compound	space group	method	calculated density [g/cm^3]
Cr12O19	R-3	r2SCAN+U	4.49